First-principles data

(CH3)3CNH2 adsorbed on Ir(111) precovered with 11.6 F per nm², 1.03 nm² cell / r²SCAN+rVV10//rev-vdW-DF2 (remark: the same calculation in rev-vdW-DF2 missed its lab check on clean surfaces) / E$_{ad}$ (negative = bound) -4.00 eV / change in adsorbate binding energy from the clean surface (positive = weakened, negative = strengthened) -2.17 eV
wurtzite GaN with Zn on 16.7% of the cation sites and Ti on 16.7% of the cation sites, (0001) film at -2% biaxial strain, one quasi-random Ga32Zn8Ti8N48 cell / PBEsol (remark: not checked against measurements) / v$_{L}$ along c at constant D 7.74 km/s
isolated system of one neutral calcium atom and one neutral tin atom, lowest electronic state found, head-on collision, vs. center-of-mass energy / scalar-relativistic MP2 (remark: not checked against measurements) / distance of closest approach r$_{0}$ at E = 1 eV 2.304 Å / distance of closest approach r$_{0}$ at E = 3 eV 2.111 Å / distance of closest approach r$_{0}$ at E = 10 eV 1.756 Å / distance of closest approach r$_{0}$ at E = 30 eV 1.449 Å / distance of closest approach r$_{0}$ at E = 100 eV 1.128 Å / distance of closest approach r$_{0}$ at E = 300 eV 0.846 Å
uncovered (111) face of copper, C atom (bonded to H, C and N; one of 2 alike) of intact adsorbed 1,3-dimethylimidazol-2-ylidene, coverage = 1.14/nm2 / r²SCAN on r²SCAN+rVV10 geometries / ground-state Bader charge of C 0.47 e